Calculated properties

crystal & system & theory & remark & ⟨ICOHP⟩ of intact Pd–Pd back bonds, before modification, surface Pd sites taking up 2 added Br [eV] & average back-bond ICOHP to Pd after surface modification (unbroken bonds, surface Pd with 2 added Br) [eV] \\
\hline
Br-adsorbed Pd(111) (θ = 15.3 Br/nm², initially adsorbate-free surface) & 0.79 nm² cell & r²SCAN+rVV10 & a rebuilt layer, which a real surface needn't reach; from a provisional projection; its electronic state is in doubt; r2SCAN+rVV10's magnetism here may be an artefact & -0.90 & -0.85 \\